When LiMgSc8Ag2Zn4 (P2/m) is calculated with r2SCAN, the volume is 19.7 Å³ per atom. We ran r2SCAN on ordered Hf2Fe2IrRhAl0.5In1.5 (Fmm2) and found that its volume is 15.5 Å³ per atom. We ran PBEsol on Sc4CuSeS2 (P2/m) and found that its volume is 17.9 Å³ per atom. We ran PBEsol on VMoAs4 (Cm) and found that its volume is 16.1 Å³ per atom. When BSe (R-3m) is calculated with r²SCAN+D3(BJ), the volume is 16.2 Å³ per atom. When BaMoF6 (R-3) is calculated with PBEsol, the volume is 23.0 Å³ per atom. We ran r2SCAN on Sc3Ga4Ge2 (P-62m) and found that its volume is 17.8 Å³ per atom. We ran PET-OMat-S (machine-learned potential) on ordered Zn0.3Cd0.1Hg0.6S0.2Te0.8 (Cm) and found that its volume is 32.5 Å³ per atom.